* CePt$_{2}$Si$_{2}$ (P4/nmm), (100) surface, 4.2 Å film: DFT-PBEsol average nearest-neighbor distance 2.499 Å, slab thickness d between the centres of the outermost atoms 2.424 Å, smallest interatomic separation 2.373 Å
* Ge$_{2}$SSe (Pmc2$_{1}$), 2D form, 2 layers: rev-vdW-DF2 average nearest-neighbor distance 2.480 Å, distance between the outermost atomic planes 7.999 Å, mean interlayer distance 5.371 Å
* InBi, (100) film, about 12 Å thick, with Sb for the outermost Bi: DFT-PBE average nearest-neighbor distance 3.047 Å, distance between the outermost atomic planes 9.630 Å, substituent–host nearest-neighbor distance in the film 2.960 Å
* MoGeSi (Cmcm), (001) surface, 7.0 Å film: DFT-PBE average nearest-neighbor distance 2.569 Å, slab thickness d between the centres of the outermost atoms 5.048 Å, smallest interatomic separation 2.519 Å
* SnGeO$_{4}$ (P2$_{1}$/c), (001) surface, 7.5 Å film: DFT-PBE average nearest-neighbor distance 1.902 Å, slab thickness d between the centres of the outermost atoms 6.919 Å, smallest interatomic separation 1.807 Å
* zirconium(IV) oxide (Pca2$_{1}$), (100) surface, 5.3 Å film: DFT-PBE average nearest-neighbor distance 2.011 Å, slab thickness d between the centres of the outermost atoms 4.531 Å, smallest interatomic separation 2.006 Å
* ZrTaC$_{2}$ (R$\bar{3}$m), (11$\bar{2}$0) surface, 8.0 Å film: DFT-PBEsol average nearest-neighbor distance 2.165 Å, slab thickness d between the centres of the outermost atoms 6.338 Å, smallest interatomic separation 2.065 Å
* yttrium monoaluminate (R$\bar{3}$c), (11$\bar{2}$0) surface, 5.3 Å film: DFT-PBE average nearest-neighbor distance 1.928 Å, slab thickness d between the centres of the outermost atoms 4.490 Å, smallest interatomic separation 1.817 Å